cubic LiBaLuTeO6 [F-43m] was studied in r²SCAN, where its calculated bandgap energy equals 3.90 eV.
Within EAM (force field), rhombohedral W3Mo3Co7 [R3m] ([0001] axis strained by +3%, remaining dimensions unchanged) is found to have an elastic strain energy of 10.59 meV atom⁻¹ and a stress along the uniaxial loading direction (positive for tension) of 8.049 GPa.
rhombohedral Zn5Sn [R32] was studied in PET-OMAD-S (machine-learned potential), where its formation energy equals 0.08 eV per atom.
Within PBEsol, orthorhombic W8SiCN6 [Fmm2] ([100] axis strained by -3%, remaining dimensions unchanged) is found to have a near-Fermi-level density of states (DOS, window half-width ≈ 0.4 eV) of 0.410 states/eV per atom, an elastic strain energy of 23.36 meV atom⁻¹ and a stress along the uniaxial loading direction (positive for tension) of -23.46 GPa.
orthorhombic IrCu3 [Cmmm] was studied in PW91 (remark: doubtful: it includes the strain energy of another functional's geometry), where its formation energy equals 0.08 eV per atom.
Within PBEsol, alpha-cobalt sulfate is found to have a largest local magnetic moment (spin contribution) of 2.610 μ_B. As measured, CoSO4 (Cmcm) has an ordered moment of 3.3 μB (α, for Co, 4.2 K).
aluminum (Al) was studied in PBEsol, where its compression modulus equals 83 GPa. Measurements on it find a bulk modulus of 72 GPa (fcc, isothermal).
Within vdW-DF-C09, orthorhombic MgZnO2 [Ima2] (+0.75% strain applied along the [010] axis) is found to have a direction-averaged hole mass m_h (harmonic mean) of 0.769 m_0, an elastic strain energy of 0.171 meV atom⁻¹ and a stress along the uniaxial loading direction (positive for tension) of 0.649 GPa.
rhombohedral Al2PAs [R3m] (-1.2% (0001) biaxial strain) was studied in PBE, where its elastic strain energy equals 3.482 meV atom⁻¹ and its average in-plane stress (σ_xx + σ_yy)/2 (tensile > 0) equals -2.092 GPa.
monoclinic Sr3TlMnO6 [C2/c] was studied in PBE+U, where its net magnetic moment μ equals 0.36 μB per atom.
zinc-blende germanium carbide (+1% (001) biaxial strain) was studied in GW (G₀W₀@PBE), where its calculated bandgap energy equals 2.07 eV.
rhombohedral Li3Fe3TeO8 [R-3m] (+0.8% strain applied along the [0001] axis) was studied in r2SCAN+rVV10, where its net magnetic moment μ equals 0.87 μB per atom.
A sheet of WMoTe4 was studied in MS2, where its ionization potential equals 4.94 eV.
Within PET-MAD-S 1.6+D3(BJ) (machine-learned potential), rhombohedral GaAlO3 [R-3] (-0.8% (0001) biaxial strain) (remark: without LO-TO splitting) is found to have a top zone-centre optical mode of 737 1/cm.
Within RPBE, orthorhombic BST50 (BaSrTi2O6) [Amm2] is found to have a direction-averaged hole mass m_h (harmonic mean) of 1.436 m_0.
rhombohedral CdHgAsBr [R3m] (-3.6% strain applied along the [0001] axis) was studied in PBEsol, where its lattice parameter a equals 4.495 Å, its length of lattice vector c equals 20.69 Å, its ρ equals 6.437 g cm⁻³, its average nearest-neighbour interatomic distance equals 2.619 Å, its shortest Cd nearest-neighbour distance equals 2.600 Å and its maximum first-shell bond length around cadmium equals 2.600 Å.
tetragonal LaMn4Al8 [I4/mmm] was studied in PW91, where its net magnetic moment μ equals 0.65 μB per atom.
cubic indium nitride (InN) [F-43m] (-1% strain applied along the [111] axis) was studied in PET-OMat-S (machine-learned potential), where its elastic strain energy equals 1.000 meV atom⁻¹ and its stress along the uniaxial loading direction (positive for tension) equals -1.963 GPa.
Within PBE, Ga4P2AsSb [Pm] is found to have a formation energy of -0.28 eV per atom.
Within PET-MAD-S 1.6 (machine-learned potential), tetragonal WMoSe6 [P4/mmm] is found to have a mean atomic volume of 29.3 A^3/atom.
A 2D sheet of CdPSe3 (+2% in-plane biaxial strain) was studied in LDA, where its calculated lowest direct bandgap equals 1.408 eV.
Within PET-OMat-S (machine-learned potential), Os3Si [Fm-3m] is found to have a mean atomic volume of 14.2 A^3/atom.
RuCoNi2Si8 [R3m] (at 8 GPa) was studied in PBEsol, where its near-Fermi-level density of states (DOS, window half-width ≈ 0.4 eV) equals 0.253 states/eV per atom.
Within PET-MAD-S 1.6 (machine-learned potential), orthorhombic HfTi3Si8 [C222] (-3.6% (001) biaxial strain) is found to have an elastic strain energy of 50.48 meV atom⁻¹ and an average in-plane stress (σ_xx + σ_yy)/2 (tensile > 0) of -17.03 GPa.